Within LDA, α-molybdic anhydride (Pnma) (applied [010]–[100] shear of +1.8%) is found to have a mean electron effective mass of 0.71 m_e.
Within BLYP+D3(BJ), Ga2SeS (P63mc) (ε_biax = -1% in the (0001) plane) is found to have a mean electron effective mass of 0.13 m_e.
lithium fluoride (+1.6% uniaxial deformation along [001]) was studied in WC, where its mean electron effective mass equals 0.88 m_e.
tungsten triselenide (P4/ncc) was studied in PBE+D3(BJ), where its mean electron effective mass equals 0.33 m_e.
SnSi7C8 (R3m) was studied in GFN1-xTB (tight binding), where its mean electron effective mass equals 0.72 m_e.
Within LAK, In4GaP5 (Imm2) (-2.4% uniaxial deformation along [001]) is found to have a mean electron effective mass of 0.13 m_e.
Within GLLB-SC, Ga4AlAs5 (Cm) is found to have a mean electron effective mass of 0.05 m_e.
Rb4Si2GeCS2 (Cm) (+0.8% uniaxial deformation along [100]) was studied in PBE+D3, where its mean electron effective mass equals 0.26 m_e.